We ran DFT-r2SCAN on an O atom (bonded to 4 Ga; to 3 Ga without the defect; 2.92 Å from the defect) at an O vacancy (charge 0; the missing O was bonded to 3 Ga; nearest metals Ga at 1.4 Å, Ga at 1.5 Å, Ga at 2.1 Å, Ga at 3.2 Å and Ga at 3.3 Å) in amorphous Ga-Zn oxide (Ga:Zn = 5:1) (remark: not checked against measurements; a learned potential made the glass; with the core hole its sign may differ) and found that its initial-state oxygen 1s core-electron binding energy minus its mean value in the film without defects is 0.37 eV and its initial-state O 1s core-level binding energy shift relative to the same atom in the defect-free structure is 0.33 eV.
When an O atom (bonded to 2 In and 1 Zn; to 3 In without the defect; 1.58 Å from the defect) at interstitial H (charge -1; as a hydroxyl; nearest metals In at 2.6 Å, In at 2.7 Å, In at 2.8 Å, In at 2.8 Å and Zn at 3.1 Å) in a-InGaZnO (In:Ga:Zn = 4:2:3) is calculated with DFT-r2SCAN (remark: such values missed their lab check; a learned potential made the glass; it may ionize in a larger cell; metals trap two of the electrons, and in HSE06 such forms are almost never as stable as charge +1; includes a lasting rearrangement of the glass), the nuclear quadrupole coupling constant C_Q of ¹⁷O is 2.95 MHz and the electric field gradient asymmetry parameter is 0.24.
We ran PBEsol on r2SCAN geometries on an extra Ru atom in amorphous Ta2O5 (charge +1, Fermi level at mid-gap, mean over cells' lowest sites) (remark: not checked against measurements; a learned potential made the glass) and found that its dissolution energy relative to bulk Ru is 2.03 eV and its solution energy relative to a free Ru atom is -5.74 eV.
We ran DFT-PBEsol on Cl at the coincidence interface of Ir(111) with Ta-terminated WC-type TaN(0001) (one solute atom per 1.02 nm², matched at 16:13 surface cells, rotated by 13.9°, TaN strained by 2.7% and 2.7%) (remark: not checked against measurements; an idealized interface, with no sites tried inside the TaN) and found that its minimum segregation energy over all sites, relative to a substitutional site in bulk Ir (negative if bound) is -1.30 eV.
We ran HSE06-D3(BJ)//r2SCAN+rVV10 on the reaction Sn (adatom) + Al (top layer) → Sn (top layer) + Al (adatom) (an adatom's exchange into the top layer) on clean AlAs(110) (1.36 nm² cell) (remark: not checked against measurements) and found that its reaction energy is 0.61 eV.
When rock-salt MgO with 8 Sr for Mg in 16 formula units (one quasi-random cell, stress-free, space group P1) is calculated with r2SCAN+rVV10 (remark: not checked against measurements), the average Sr–ligand bond length is 2.493 Å, the d<sub>min</sub> of Sr bonds is 2.261 Å, the Sr-site ECoN is 5.6, the largest deviation of Sr from its ideal lattice site is 0.34 Å, the average Mg–ligand bond length is 2.061 Å and the d<sub>min</sub> of Mg bonds is 1.950 Å.
When cobalt (0001) substrate carrying an adsorbed layer of atomic boron (surface cell area 0.85 nm²) is calculated with rev-vdW-DF2 (remark: not checked against measurements; at best metastable in rev-vdW-DF2; lies above a mixture of thinner and denser layers in rev-vdW-DF2; may be far too high, as forms that rebuild the surface were set aside), the E<sub>form</sub> per adsorbate (mean, 14.1 nm⁻², reference states BH<sub>3</sub>(g), H<sub>2</sub>(g)) is -1.09 eV.
We ran r2SCAN+rVV10//rev-vdW-DF2 on the decomposition of adsorbed SiI<sub>3</sub>OC(CH<sub>3</sub>)(CHC(CH<sub>3</sub>)(O)) to adsorbed acetylacetonate and adsorbed SiI<sub>3</sub> on the silicon-terminated (111) surface of NiSi<sub>2</sub> (acac: acetylacetonate) (remark: the same calculation in rev-vdW-DF2 missed its lab check; only an estimate, as no saddle converged) and found that its transition-state energy referenced to the vapour-phase reactant is -1.35 eV.
When a surface Mo atom (bonded to O and 10 Mo, and to O of the adsorbate; 1.1 Å below the adsorbate-free surface's top heavy atom) beside reacted AlMe2(OiPr) (split into C4H10AlO (on Mo and O) and CH3 (on Mo)) on Mo(110), with half a layer of O in threefold hollows (2×1) (coverage 0.89 per nm²) is calculated with PBEsol ΔSCF on r2SCAN+rVV10 geometries (remark: its lab check passed, but had no case like this; other products may be lower), the Mo 3d5/2 core-level binding energy relative to E<sub>F</sub> (calibrated against one experimental peak) is 227.97 eV and the ΔBE(Mo 3d5/2) vs. the substrate peak is 0.07 eV.
When the bond scission of adsorbed Rh(C<sub>2</sub>H<sub>5</sub>)F<sub>5</sub> that gives Rh(C<sub>2</sub>H<sub>4</sub>)F<sub>5</sub>* and H* on rhodium (111) is calculated with optB88-vdW//rev-vdW-DF2 (remark: this method puts whole depositions too far uphill), the reaction energy E<sub>rxn</sub>, non-interacting separate adsorbates is -0.25 eV.
We ran r2SCAN ΔSCF on a pair made of a germanium substitutional on silicon and potassium in an interstitial position (Ge<sub>Si</sub>–K<sub>i</sub>) in low quartz (silicon dioxide) (charge +1, atom: Ge with 4 O at 1.72 to 1.76 Å, part of the defect) (remark: such values missed their lab check) and found that its Ge 2p BE shift referenced to the germanium-on-silicon defect with charge 0 is 1.06 eV, its Ge 2p initial-state CLS vs. Ge_Si (q = 0) is 1.11 eV and its final-state contribution to the Ge 2p core-level shift relative to Ge on the Si site in charge state 0 is -0.05 eV.
We ran DFT-r2SCAN on an In atom (bonded to 5 O at 2.12 to 2.34 Å) in amorphous ternary oxide containing indium and gallium in a mole ratio of 3 to 1 (defect-free, melt-quenched sample 3) (remark: such values missed their lab check, which had only other elements; a learned potential made the glass) and found that its ¹¹⁵In quadrupole coupling C_Q (eQV_zz/h) is -177 MHz and its electric field gradient asymmetry parameter is 0.29.